Simulation summary

[HSEsol] ordered Mg0.5Hg0.5Se (I-42d, #122): clamped-ion dielectric permittivity ε(∞) = 6.19, lowest Γ-point optical vibrational wavenumber = 32 1/cm, highest zone-centre phonon wavenumber with the longitudinal-optical (LO) correction = 313 1/cm